Simulation summary

- La8GeSe7 in I4/mmm, #139, neutral antisite germanium on the selenium sublattice (site 1 of 3), simulation box of 32 atoms: r2SCAN avg. 1NN radial relaxation around the defect (+ outward, − inward) -0.057 Å, maximum host-atom displacement 0.057 Å
- chalcopyrite CdSnP2 in I-42d, Ca substituting for Sn, 1 in 10: r2SCAN unit-cell parameter a 5.935 Å, unit-cell edge length c 11.74 Å, average distance from the impurity site to the 4 nearest atoms 2.765 Å, relative variation of the volume per atom 1.315 %
- (11-20)-oriented NiCo2Ir surface in P-6m2, #187, film 6.5 angstroms in thickness: HSE06 (remark: doubtful: it includes the strain energy of another functional's geometry) specific surface energy 1.94 J/m^2
- ZrCaP2, (11-20) film, ≈9-Å-thick layer with the outermost Ca substituted by Ba, indices in the ordered crystal's lattice basis: HSE12s+SOC (remark: doubtful: so small a gap may close between the k-points) computed E_gap 0.08 eV
- (100)-oriented BiSc5 surface in Cmmm, #65, film 8.9 angstroms in thickness: PBEsol specific surface energy 1.13 J/m^2
- (001)-oriented Pd4SrSi2 surface in P4_2/mnm, #136, film 7.5 angstroms in thickness: PBEsol WF 3.73 eV
- (100)-oriented Ir4Ru surface in I4/m, #87, film 15.1 angstroms in thickness: PBEsol WF 5.19 eV
- (11-20)-oriented AgCo2Ir surface in R-3m, #166, film 6.6 angstroms in thickness: vdW-DF-cx WF 4.27 eV
- PtNi2CuAl4 in P4mm, Zn substituting for Al (next to 6 Al and 8 Ni), 1 in 16: r2SCAN unit-cell parameter a 2.954 Å, unit-cell edge length c 11.64 Å, average distance from the impurity site to the 14 nearest atoms 2.681 Å, relative variation of the volume per atom -0.058 %
- Sn5CdTe5S in Cm, #8: SevenNet-l3i5 (machine-learned potential) polycrystalline shear modulus in the Voigt-Reuss-Hill approximation 14.01 GPa, isotropic Young's modulus in the Voigt–Reuss–Hill (VRH) scheme 36.07 GPa, highest zone-center phonon frequency of the computed cell 171.5 cm⁻¹, isotropic Poisson ratio (VRH) 0.287, polycrystalline longitudinal sound velocity 2.777 km/s, polycrystalline shear wave velocity 1.518 km/s
- Ca3Mg2Ag in P4/mmm: PBEsol average volume per atom 28.0 Å³/atom
- NbMnFeAl in F-43m, (110) surface, 6.2 Å film: LDA (remark: doubtful: it includes the strain energy of another functional's geometry) specific surface energy 2.77 J/m^2